First-principles data

formula  space group  method  remark  magnetic moment [μB/atom]
Ni3In6Pb  Pmmn  r2SCAN  -  0.00
Mg5Ta4O15  P-3c1  r2SCAN  -  0.00
TiGe15Te8Se8  #1  r2SCAN  the magnetic order is undecided  0.06
Y3ZnGa2  P-3m1  r2SCAN  -  0.00
VPd6Au  #225  r2SCAN  -  0.22
LiY3Ga2  #164  r2SCAN  -  0.00
(H3O)UVO6  #14  r2SCAN+rVV10  -  0.00
Sc3O  #182  PBEsol  -  0.00